With DD-PBE0 on HSE06 geometries, we obtain for Mg on Al's site next to a vacancy of N in wurtzite AlN [P63mc] (charge +1, spin 1/2, about Cs symmetry, nucleus: Al with 4 N at 1.86 to 1.92 Å, 2.97 Å from the atom with the most spin, mean of 2 alike) a ²⁷Al quadrupolar coupling constant of -3.48 MHz and a local spin population from Voronoi analysis of 0.004 electrons.